crystal & space group & case & functional & result \\
\hline
Rb2MgSiTe4 & I-42m & - & GGA-PBEsol & lowest optical phonon at the zone centre (negative if imaginary) 46.31 cm⁻¹; mean electronic relative permittivity 6.220; long-wavelength refractive index (mean over directions) 2.494 \\
Cu$_{2}$HgPbS$_{4}$ & I$\bar{4}$2m & +2% equibiaxial strain in (001) & HSEsol & lowest optical phonon at the zone centre (negative if imaginary) 47.79 cm⁻¹ \\